r2SCAN+rVV10 run on a free-standing (101) film of 5 cation layers cut from tetragonal (P42/nmc) Hf0.5Zr0.5O2, indexed on a 3.6 × 3.6 × 5.2 Å cell, Hf and Zr in alternate planes, with 5 H2O taken up on each face per 45 Å² cell (remark: not checked against measurements; the bare film is only metastable; it may have no barrier to the lower form; some molecules are loosely bound and turn easily; sensitive to the arrangement of H; only metastable) finished: change in ionization potential relative to the bare film (from the bulk VBM, averaged over both surfaces) = -1.82 eV
r2SCAN+rVV10 run on unsupported 8-cation-layer HfO2 (112) slab cleaved from the tetragonal P42/nmc phase, H2O adsorbed on both surfaces at 4 per 36 Å² each, indexed to lattice parameters 3.6, 3.6 and 5.2 Å (remark: not checked against measurements; the bare film is only metastable; it may have no barrier to the lower form; sensitive to the arrangement of H; only metastable) finished: change in ionization potential relative to the bare film (from the bulk VBM, averaged over both surfaces) = 0.00 eV